We ran transition-state theory on ωB97M-V//r2SCAN+rVV10 on HfCl4 adsorbed on a full inhibitor layer of methanesulfonic acid (bound by MeSO3H + OH* → CH3SO3* + H2O; 3.4 per nm²), less one molecule per cell, on a-SiO2 with an OH site density of 4.1 sites/nm² (1.45 nm² surface unit cell) (remark: not checked against measurements; one patch of a glass that a learned potential made; the slab has a lower form; with estimated vibrations) and found that its Arrhenius desorption activation energy of the intact molecule at 250 °C is 1.41 eV, its log10 k_des (k_des in s⁻¹) for desorption of the intact molecule at 150 °C is 1.1, its log10 k_des (k_des in s⁻¹) for desorption of the intact molecule at 250 °C is 4.3 and its log10 k_des (k_des in s⁻¹) for desorption of the intact molecule at 350 °C is 6.5.